Within PBEsol, the band of the Si-O stretch of OH bonded to Si (mixed with the bend of OH bonded to Si; motion of the slab's own bonds; 6 modes per cell) at the reacting site before the step O-H* + HfCp(NMe2)3 → O-Hf(C5H5)(NMe2)2* + HNMe2 on (101) surface of α-cristobalite SiO₂ with 4.9 Q³ silanols/nm² (A_cell = 1.6 nm²) is found to have an average length of the bonds undergoing the stretching vibration of 1.641 angstrom.